Simulation summary

Within DFT (PBEsol), CoAg₂Cu [P-6m2] is found to have a density of states within about 0.2 eV of the Fermi level of 0.766 states/eV per atom, a mean Fermi velocity of 4.174 10⁵ m/s, a spin polarisation near the Fermi level of -59.83 % and a largest spin moment on one atom of 1.835 μB. Within DFT (PBE), TaWIr₂ [P4/mmm] is found to have a density of states within about 0.2 eV of the Fermi level of 0.625 states/eV per atom and a mean Fermi velocity of 6.216 10⁵ m/s. CeGa2 [P6/mmm] was studied in rSCAN (remark: doubtful), where its density of states within about 0.2 eV of the Fermi level equals 1.994 states/eV per atom and its spin polarisation near the Fermi level equals 71.79 %. Within r2SCAN meta-GGA, a 2D sheet of NbMoTe₄ (-0.5% biaxial strain in its plane) is found to have a density of states within about 0.2 eV of the Fermi level of 0.290 states/eV per atom.